Simulation summary

At the HSE06+D3(BJ) level, an isolated sheet of monoclinic HfSeTe in Cm, no. 8 (number of layers: 1) shows a calculated direct gap Eg,dir of 0.492 eV. According to HSE03, RuAl2 in Fddd has a calculated direct gap Eg,dir of 1.565 eV.